DFT results

Calculations on spinel Fe$_2$GaO$_4$ with DFT (PBEsol) yield a maximum site-projected spin moment of 3.642 Bohr magnetons.
Calculations on a sheet of lutetium lanthanum telluride LuLaTe$_6$ (+2.4% in-plane biaxial strain) with DFT (PBEsol) yield a lattice parameter a of 4.410 Å and a distance between the outermost atomic planes of 8.997 Å.
Calculations on the (0001) surface of TaMo4 (R-3m) (18.2 Å film) with DFT (PBEsol) yield a WF of 4.06 eV.
With MS2, we obtain for NaAgSc2Te2Se2 (P4/mmm) (remark: doubtful: it includes the strain energy of another functional's geometry) a NaAgSc$_2$Te$_4$–NaAgSc$_2$Se$_4$ mixing energy (P4/mmm endmembers as reference) of 17.91 meV/atom.
With PET-OMAD-S (machine-learned potential), we obtain for the (11-20) face of Ta$_2$CN (P3m1, No. 156) (film thickness 8.1 Å) a surface energy per unit area of 1.87 J/m².
Calculations on a neutral Se vacancy (next to 1 Ti and 2 Zr) in a sheet of ZrTiSe2Te2 (36-atom cell) with DFT (PBE) yield a distance between the outermost atomic planes of 3.605 Å, an average displacement of first-nearest-neighbor atoms away from the defect site of 0.448 Å and a greatest distance moved by any host atom of 0.457 Å.
Calculations on a sheet of magnesium aluminum sulfide MgAl$_2$S$_4$ (R-3m, No. 166) (N = 2 layers) with PBE+D3(BJ) yield an energy of cleavage of 0.29 J/m².
With PBE0@PBE, we obtain for the (110) surface of ZnCdTe2 (I-42d) (8.9 Å film) an E$_{vac}$ − E$_{VBM}$ of 6.08 eV.